* NaSbTe2 (#166): r2SCAN+SOC valence spin splitting 0.00 meV, valence spin splitting coefficient α 0.00 eV Å, conduction spin splitting 0.00 meV, conduction spin splitting coefficient α 0.00 eV Å